Computed values

When a Co interstitial in BeAl2SiN4 (I-4) is calculated with the study of a defect (r²SCAN, against HSE06's band edges), the defect formation energy (DFE) with E_F at the center of the band gap, under defect-favoring growth conditions is 5.22 eV and the cobalt interstitial defect formation energy relative to the pure element, with the Fermi level at midgap is 5.22 eV.
We ran the study of a defect (r²SCAN+rVV10, against HSE06's band edges) on a H interstitial in CuHgBe2GaTe5 (C2) and found that its defect formation energy (DFE) with E_F at the center of the band gap, under defect-favoring growth conditions is 1.75 eV.
We ran the study of a defect (r²SCAN+rVV10, against HSE06's band edges, with one trapped carrier's self-interaction removed) on substitutional Pb on the Bi site in SrBi2O4 (C2/m) and found that its defect formation energy (DFE) with E_F at the center of the band gap, under defect-favoring growth conditions is 0.36 eV, its acceptor-related photoluminescence band maximum ħω_max is 1.76 eV and its classical energy barrier to non-radiative capture at the defect is 1.07 eV.
When a H interstitial in In6AsP5 (P3m1) is calculated with the study of a defect (r²SCAN+rVV10, against HSE06's band edges), the defect formation energy (DFE) with E_F at the center of the band gap, under defect-favoring growth conditions is 1.70 eV.
When substitutional P on the S site in LiCuZnAl2Se2S3 (C222_1) is calculated with the study of a defect (r²SCAN, against HSE06's band edges, with one trapped carrier's self-interaction removed), the defect formation energy (DFE) with E_F at the center of the band gap, under defect-favoring growth conditions is 0.01 eV.
When a H interstitial in Li2AgAlAs2 (I-42d) is calculated with the study of a defect (r²SCAN+rVV10, against HSE06's band edges), the defect formation energy (DFE) with E_F at the center of the band gap, under defect-favoring growth conditions is 2.00 eV.
We ran the study of a defect (r²SCAN+rVV10, against HSE06's band edges) on interstitial H in BeTe (P42/mnm) and found that its defect formation energy (DFE) with E_F at the center of the band gap, under defect-favoring growth conditions is 1.39 eV.
We ran the study of a defect (r²SCAN+rVV10, against HSE06's band edges) on substitutional N on the O site in ZrSnO3 (P2_1/c) and found that its defect formation energy (DFE) with E_F at the center of the band gap, under defect-favoring growth conditions is 1.28 eV.
When F on O's site in NdTiO2N (P212121) is calculated with the study of a defect (r²SCAN, against HSE06's band edges), the defect formation energy (DFE) with E_F at the center of the band gap, under defect-favoring growth conditions is 0.16 eV.
We ran the study of a defect (r²SCAN+rVV10, against HSE06's band edges, with one trapped carrier's self-interaction removed) on a H interstitial in Mg3Te2I2 (R-3m) and found that its defect formation energy (DFE) with E_F at the center of the band gap, under defect-favoring growth conditions is 1.97 eV.
When a H interstitial in CaPo (calcium polonide) (P6_3/mmc) is calculated with the study of a defect (r²SCAN, against HSE06's band edges, with one trapped carrier's self-interaction removed), the defect formation energy (DFE) with E_F at the center of the band gap, under defect-favoring growth conditions is 1.90 eV.
We ran the study of a defect (r²SCAN+rVV10, against HSE06's band edges) on substitutional P on the S site in ordered Hf1.5Zr1.5Mo2N3S4Br2F (P3) and found that its defect formation energy (DFE) with E_F at the center of the band gap, under defect-favoring growth conditions is 2.45 eV.
When a H interstitial in ordered In0.5Al0.5As (Pna2_1) is calculated with the study of a defect (r²SCAN, against HSE06's band edges), the defect formation energy (DFE) with E_F at the center of the band gap, under defect-favoring growth conditions is 1.88 eV.
When a H interstitial in ordered In0.5Al0.5SiSe3 (I4/mcm) is calculated with the study of a defect (r²SCAN+rVV10, against HSE06's band edges), the defect formation energy (DFE) with E_F at the center of the band gap, under defect-favoring growth conditions is 1.70 eV.
We ran the study of a defect (r²SCAN, against HSE06's band edges, with one trapped carrier's self-interaction removed) on Cs on Ba's site in BaO (P63/mmc) and found that its defect formation energy (DFE) with E_F at the center of the band gap, under defect-favoring growth conditions is -0.27 eV.
When a H interstitial in K2Nb2MoO6 (Amm2) is calculated with the study of a defect (r²SCAN, against HSE06's band edges), the defect formation energy (DFE) with E_F at the center of the band gap, under defect-favoring growth conditions is 2.31 eV.
When interstitial Cu in wolframite-type ScTaO4 (P2/c) is calculated with the study of a defect (r²SCAN, against HSE06's band edges, with one trapped carrier's self-interaction removed), the defect formation energy (DFE) with E_F at the center of the band gap, under defect-favoring growth conditions is 2.16 eV and the copper interstitial defect formation energy relative to the pure element, with the Fermi level at midgap is 2.16 eV.
We ran the study of a defect (r²SCAN+rVV10, against HSE06's band edges) on a H interstitial in Cd2ZnGaSbTe3 (Pmn2_1) and found that its defect formation energy (DFE) with E_F at the center of the band gap, under defect-favoring growth conditions is 1.66 eV.
When substitutional N on the O site in AgAuSc2O4 (P-6m2) is calculated with the study of a defect (r²SCAN, against HSE06's band edges, with one trapped carrier's self-interaction removed), the defect formation energy (DFE) with E_F at the center of the band gap, under defect-favoring growth conditions is 4.31 eV.
When substitutional Zn on the In site in MgIn2S4 (magnesium indium sulfide) (I-42m) is calculated with the study of a defect (r²SCAN, against HSE06's band edges, with one trapped carrier's self-interaction removed), the defect formation energy (DFE) with E_F at the center of the band gap, under defect-favoring growth conditions is 0.94 eV.
When interstitial H in kesterite Cu2ZnSiS4 (I-4) is calculated with the study of a defect (r²SCAN, against HSE06's band edges), the defect formation energy (DFE) with E_F at the center of the band gap, under defect-favoring growth conditions is 2.06 eV.
We ran the study of a defect (r²SCAN, against HSE06's band edges) on interstitial O in CaHf2SiO7 (Cmcm) and found that its defect formation energy (DFE) with E_F at the center of the band gap, under defect-favoring growth conditions is 2.73 eV and its ΔE_f of the interstitial (E_F at mid-gap, μ of the pure element) is 1.63 eV.
When Na on Mg's site in LiCuMg2Te2I2 (P-421m) is calculated with the study of a defect (r²SCAN, against HSE06's band edges, with one trapped carrier's self-interaction removed), the defect formation energy (DFE) with E_F at the center of the band gap, under defect-favoring growth conditions is 0.30 eV.
We ran the study of a defect (r²SCAN, against HSE06's band edges) on interstitial H in AgCu2NbSe4 (P-42m) and found that its defect formation energy (DFE) with E_F at the center of the band gap, under defect-favoring growth conditions is 2.21 eV.
When a H interstitial in c-indium oxide is calculated with the study of a defect (r²SCAN, against HSE06's band edges), the defect formation energy (DFE) with E_F at the center of the band gap, under defect-favoring growth conditions is -0.50 eV.
We ran the study of a defect (r²SCAN+rVV10, against HSE06's band edges) on a H interstitial in Cu3PS4 (copper thiophosphate) (I-42m) and found that its defect formation energy (DFE) with E_F at the center of the band gap, under defect-favoring growth conditions is 1.88 eV and its E_f(H_i⁺, E_F = E_VBM) is 1.02 eV.
When substitutional N on the O site in BaPbTi2O6 (I4mm) is calculated with the study of a defect (r²SCAN, against HSE06's band edges), the defect formation energy (DFE) with E_F at the center of the band gap, under defect-favoring growth conditions is 2.98 eV.
We ran the study of a defect (r²SCAN, against HSE06's band edges) on substitutional Ni on the Cu site in sulvanite-type copper tantalum sulfide (P-43m) and found that its defect formation energy (DFE) with E_F at the center of the band gap, under defect-favoring growth conditions is 0.43 eV.
When substitutional Pb on the Bi site in Bi2MgCdZnI12 (P312) is calculated with the study of a defect (r²SCAN+rVV10, against HSE06's band edges), the defect formation energy (DFE) with E_F at the center of the band gap, under defect-favoring growth conditions is 0.54 eV.
We ran the study of a defect (r²SCAN+rVV10, against HSE06's band edges) on a H interstitial in GaAl2P3 (Cmc2_1) and found that its defect formation energy (DFE) with E_F at the center of the band gap, under defect-favoring growth conditions is 2.06 eV.
We ran the study of a defect (r²SCAN+rVV10, against HSE06's band edges) on substitutional P on the S site in Ag3Al5S9 (P1) and found that its defect formation energy (DFE) with E_F at the center of the band gap, under defect-favoring growth conditions is 0.91 eV.
When substitutional N on the O site in PbHfO3 (lead hafnate) (P2_1/c) is calculated with the study of a defect (r²SCAN+rVV10, against HSE06's band edges), the defect formation energy (DFE) with E_F at the center of the band gap, under defect-favoring growth conditions is 2.91 eV.